triclinic CuP<sub>15</sub> (P-1) | r²SCAN+rVV10 shifted to the HSE06 gap | calculated onset above band gap: 0.11 eV | onset of direct absorption at 10 per μm: 2.12 eV | direct absorption at 589 nm: 9.3 per μm | efficiency of an ideal solar cell 0.5 μm thick by direct absorption: 23.2 %
ThTe2I2 (C2/m) | r²SCAN+rVV10 shifted to the HSE06 gap | calculated onset above band gap: 0.61 eV | onset of direct absorption at 10 per μm: 2.87 eV | direct absorption at 589 nm: 2.1 per μm | efficiency of an ideal solar cell 0.5 μm thick by direct absorption: 18.7 %
orthorhombic FeI<sub>3</sub>Br<sub>4</sub> (Imm2) | r²SCAN+U+rVV10 shifted to the HSE06 gap | calculated onset above band gap: 0.25 eV | onset of direct absorption at 10 per μm: 2.34 eV | direct absorption at 589 nm: 1.2 per μm | efficiency of an ideal solar cell 0.5 μm thick by direct absorption: 19.5 %
Na2MgHfS4 (P2/m) | r²SCAN shifted to the HSE06 gap | calculated onset above band gap: 0.08 eV | onset of direct absorption at 10 per μm: 3.63 eV | direct absorption at 589 nm: 0.00 per μm | efficiency of an ideal solar cell 0.5 μm thick by direct absorption: 14.1 %
tetragonal Ba<sub>2</sub>Zn<sub>3</sub>As<sub>2</sub>O<sub>2</sub> (I4/mmm) | r²SCAN shifted to the HSE06 gap | calculated onset above band gap: 0.21 eV | onset of direct absorption at 10 per μm: 2.94 eV | direct absorption at 589 nm: 3.7 per μm | efficiency of an ideal solar cell 0.5 μm thick by direct absorption: 24.4 %
orthorhombic K<sub>3</sub>InSb<sub>2</sub> (Ibam) | r²SCAN+rVV10 shifted to the HSE06 gap | calculated onset above band gap: 0.06 eV | onset of direct absorption at 10 per μm: 1.71 eV | direct absorption at 589 nm: 13 per μm | efficiency of an ideal solar cell 0.5 μm thick by direct absorption: 30.7 %
tetragonal Na<sub>2</sub>CaBiH (P4/mmm) | r²SCAN shifted to the HSE06 gap | calculated onset above band gap: 1.11 eV | onset of direct absorption at 10 per μm: 2.10 eV | direct absorption at 589 nm: 10 per μm | efficiency of an ideal solar cell 0.5 μm thick by direct absorption: 7.6 %
Nb4Co5Bi5 (I-4) | r²SCAN shifted to the HSE06 gap | calculated onset above band gap: 0.42 eV | onset of direct absorption at 10 per μm: 1.85 eV | direct absorption at 589 nm: 38 per μm | efficiency of an ideal solar cell 0.5 μm thick by direct absorption: 20.4 %
2H-molybdenum disulfide (P6<sub>3</sub>/mmc) | r²SCAN+rVV10 shifted to the HSE06 gap | calculated onset above band gap: 0.68 eV | onset of direct absorption at 10 per μm: 2.15 eV | direct absorption at 589 nm: 0.00 per μm | efficiency of an ideal solar cell 0.5 μm thick by direct absorption: 12.3 %
orthorhombic MnVSbO<sub>6</sub> (Pbcn) | r²SCAN+U shifted to the HSE06 gap | calculated onset above band gap: 0.48 eV | onset of direct absorption at 10 per μm: 2.83 eV | direct absorption at 589 nm: 0.00 per μm | efficiency of an ideal solar cell 0.5 μm thick by direct absorption: 9.6 %
monoclinic Na<sub>3</sub>Sc<sub>2</sub>AlSe<sub>6</sub> (C2/m) | r²SCAN shifted to the HSE06 gap | calculated onset above band gap: 0.53 eV | onset of direct absorption at 10 per μm: 3.04 eV | direct absorption at 589 nm: 0.00 per μm | efficiency of an ideal solar cell 0.5 μm thick by direct absorption: 6.9 %
tetragonal AgCuPtF<sub>6</sub> (P4<sub>2</sub>nm) | r²SCAN shifted to the HSE06 gap | calculated onset above band gap: 0.05 eV | onset of direct absorption at 10 per μm: 1.48 eV | direct absorption at 589 nm: 55 per μm | efficiency of an ideal solar cell 0.5 μm thick by direct absorption: 32.2 %
orthorhombic CeMgN<sub>2</sub> (Pnma) | r²SCAN shifted to the HSE06 gap | calculated onset above band gap: 0.12 eV | onset of direct absorption at 10 per μm: 1.95 eV | direct absorption at 589 nm: 20 per μm | efficiency of an ideal solar cell 0.5 μm thick by direct absorption: 27.9 %
HoYCBr2 (P3m1) | r²SCAN+rVV10 shifted to the HSE06 gap (remark: 4f levels left out) | calculated onset above band gap: 0.10 eV | onset of direct absorption at 10 per μm: 1.66 eV | direct absorption at 589 nm: 19 per μm | efficiency of an ideal solar cell 0.5 μm thick by direct absorption: 27.8 %
rhombohedral SnSbAsSe (R3m) | r²SCAN+rVV10 shifted to the HSE06 gap | calculated onset above band gap: 0.68 eV | onset of direct absorption at 10 per μm: 2.57 eV | direct absorption at 589 nm: 1.9 per μm | efficiency of an ideal solar cell 0.5 μm thick by direct absorption: 13.2 %
monoclinic AgTeF<sub>5</sub> (C2/c) | r²SCAN shifted to the HSE06 gap | calculated onset above band gap: 0.00 eV | onset of direct absorption at 10 per μm: 2.51 eV | direct absorption at 589 nm: 0.00 per μm | efficiency of an ideal solar cell 0.5 μm thick by direct absorption: 14.2 %